Calculated properties

Compound	System	Method	Remark	Result
CH₂C(ads) → CH₂(ads) + C(ads) on mixed-terminated (Al/Co) CoAl(110)	-	harmonic transition-state theory on optB88-vdW//rev-vdW-DF2	the same calculation in rev-vdW-DF2 missed its lab check on barriers	log10 of the forward rate constant in s⁻¹ at 200 °C -7.5; log10 of the forward rate constant in s⁻¹ at 300 °C -4.0; log10 of the forward rate constant in s⁻¹ at 400 °C -1.4
gas-phase reaction BFCl⁻ → BCl + F⁻	-	ωB97M-V//ωB97X-D3(BJ)	not checked against measurements	dissociation energy at 0 K 3.43 eV
one H atom captured in an O vacancy in a-InGaZnO_x (In:Ga:Zn = 1:4:1)	defect charge -1, H bridging Zn and Ga at 1.72 and 1.82 Å respectively, H to nearest O 2.52 Å	r2SCAN	a learned potential made the glass; this method's wavenumbers just missed their lab check	highest harmonic wavenumber of H 1294 cm^-1; Bader charge of H -0.47 e
bare CoSi2(111), ending in a Si-Co-Si trilayer	surface Si atom (bonded to 3 Co and Si, and to W of the adsorbate; level with the adsorbate-free surface's top heavy atom; one of 2 alike) beside reacted W(CO)6 (split into C5O5W (on Co and Si) and CO (on Co)), coverage 0.91 per nm²	PBEsol ΔSCF on r2SCAN+rVV10 geometries	its lab check passed, but had no case like this; other products may be lower	BE(Si 2p3/2) relative to the Fermi edge with single-line experimental calibration 99.14 eV; silicon 2p3/2 core-electron binding energy shift (ΔCEBE) from the same level in the substrate -0.44 eV
Ti-doped wurtzite GaN with Ti on 18.8% of cation sites and charge-compensating vacancies on 6.25% of cation sites	unstressed single-domain crystal, disorder represented by a single Ga₃₆Ti₉N₄₈ quasirandom cell	r2SCAN+rVV10	-	electronic (clamped-ion) part of the piezoelectric coefficient e33 -0.97 C/m2; e33, ionic part 2.05 C/m2; C33 at fixed internal atomic coordinates 421 GPa
anatase TiO2 with 1 Zn for Ti and 1 O vacancy in 12 formula units	lowest arrangement found, stress-free, space group Cm, the ideal anatase cell's axes a ≤ b	LDA	not checked against measurements	lattice constant a 3.690 angstrom; cell parameter along the b axis 3.777 angstrom; c lattice parameter 9.737 angstrom; V/f.u. 33.91 Å3; maximum absolute deviation of the lattice angles α, β, γ from 90° 0.9 °
layered hexagonal (held flat) Ga0.75Sc0.25N with Lu on 16.7% of the cation sites	stress-free, one quasi-random Ga28Sc12Lu8N48 cell	r2SCAN	not checked against measurements	a 3.517 angstrom; c-axis lattice constant 4.620 angstrom
neutral Rb atom interacting with a neutral Nb atom in vacuum	most stable electronic state found, E = 0 for the dissociated atoms	scalar-relativistic CCSD(T)	not checked against measurements	V(r = 0.9 Å) 308.4 eV; V(r = 1 Å) 202.3 eV; V(r = 1.1 Å) 134.3 eV; V(r = 1.2 Å) 89.77 eV; V(r = 1.3 Å) 60.45 eV; V(r = 1.4 Å) 40.73 eV